Computed values

- wurtzite GaN (space group P63mc), Be on Ga's site next to Fe on Ga's site, charge 0, spin 3, about C1 symmetry, nucleus: Ga with 4 N at 1.95 Å, 3.17 Å from the atom with the most spin: r²SCAN on HSE06 geometries (remark: a state with opposed spins is lower; not HSE06's ground state) quadrupole coupling eQVzz/h of ⁶⁹Ga 3.38 MHz, net spin on the atom (in its Voronoi cell) 0.010 electrons
- β-gallium oxide, Ti–Li complex (Ti_Ga–Li_Ga), charge +1, spin 1, on the Ga site with 4 O at a mean 1.84 Å and the Ga site with 6 O at a mean 2.00 Å, about C1 symmetry, nucleus: Ga with 4 O at 1.82 to 1.89 Å, 4.73 Å from the atom with the most spin: r²SCAN on HSE06 geometries quadrupole coupling eQVzz/h of ⁶⁹Ga 19.1 MHz, net spin on the atom (in its Voronoi cell) -0.007 electrons